{"compound": "I2Li4O", "space_group": "I4/mmm", "method": "QSGW with the vertex", "E_g (QSGW with vertex corrections) [eV]": 6.96, "E_g^dir (QSGW + vertex) [eV]": 6.97}